Computed values

We ran rev-vdW-DF2 on the band of the bend of OH bonded to Hf (mixed with the torsion of OH bonded to Hf; 2 modes per cell) at the reacting site before the step Mo(CO)6 → Mo(CO)5* + CO on hydroxylated m-HfO₂(-111) with 2.3 terminal and 2.3 bridging OH groups per nm² (slab model with a cell area of 1.3 nm²) (remark: not checked against measurements; less sure, as it couples to atoms that were held) and found that its per-cell infrared absorption intensity for light polarized normal to the surface is 56 km/mol.
We ran rev-vdW-DF2 on the band of the symmetric B-H stretch of BH2 bonded to two Ge (one mode per cell) at the reacting site after the step BH3(g) → BH2* + H* (at the two atoms of one dimer (bare Ge and bare Ge)) on bare silicon (001) surface with a 2×1 reconstruction (slab model with a cell area of 2.4 nm²) (remark: not checked against measurements; the product may have lower forms) and found that its per-cell infrared absorption intensity for light polarized normal to the surface is 16 km/mol.
When the band of the Mo-O stretch of O bonded to Mo (one mode per cell) at the reacting site after the step O-H* + MoOCl4 → O-MoOCl3* + HCl on α-cristobalite SiO₂(101) slab bearing 4.9 single silanols (≡Si-OH) per square nanometer of surface (slab model with a cell area of 1.6 nm²) is calculated with PBEsol (remark: not checked against measurements; the product may have lower forms), the per-cell infrared absorption intensity for light polarized normal to the surface is 11 km/mol.
When the band of the bend of OH bonded to two Al (the 3rd highest in wavenumber of 4 such; 2 modes per cell) at the reacting site before the step O-H* + SiMe3Cl → O-SiMe3* + HCl on hydroxylated α-Al₂O₃(0001) (15.3 bridging OH/nm²) (slab model with a cell area of 1.4 nm²) is calculated with rev-vdW-DF2 (remark: not checked against measurements; less sure, as it couples to atoms that were held), the per-cell infrared absorption intensity for light polarized normal to the surface is 4.2 km/mol.
We ran rev-vdW-DF2 on the band of the rock of NH2 bonded to Mo (one mode per cell) at the reacting site after the step N-MoCl4* + NH3 → N-MoCl3(NH2)* + HCl (earlier: MoCl5 binds at N-H and loses Cl as HCl; one surface proton had also moved) on β-Si3N4(0001) with 6.0 NH2 and 6.0 NH per nm² (1.5 nm² cell) (remark: not checked against measurements; the product may have lower forms) and found that its per-cell infrared absorption intensity for light polarized normal to the surface is 0.1 km/mol.
When the band of the bend of SiH bonded to two Cl and Si (the lower in wavenumber of 2 such; one mode per cell) at the reacting site after the step SiH2Cl2(g) → SiHCl2* + H* (at the two atoms of one dimer (bare Si and bare Si)) on clean Si0.5Ge0.5(001)-2×1 (slab model with a cell area of 2.5 nm²) is calculated with r2SCAN+rVV10 (remark: not checked against measurements; this method's intensities are noisy on Si and Ge, and weak ones by twofold or more; the product may have lower forms), the per-cell infrared absorption intensity for light polarized normal to the surface is 77 km/mol.